EAM (force field) gives FePt₄Co₂Ni [P-4m2] a V/N of 12.8 A^3/atom.
GGA-PBE gives neutral v_Ba in barium aluminum tantalate [P4/mmm] (cell size N_atoms = 40) an average outward breathing displacement of the defect's nearest neighbours of 0.028 Å and a largest host-atom relaxation distance of 0.120 Å.
revPBE predicts that AlHfN₂F(11-20) [P-6m2] (11.6 Å slab) has an electron affinity of 3.27 eV.
r²SCAN predicts that the (11-20) surface of PbHgS2 [R3m] (6.1 Å film) has an average nearest-neighbor distance of 2.531 Å, a geometric slab thickness excluding atomic radii of 4.338 Å and a min. internuclear distance of 2.404 Å.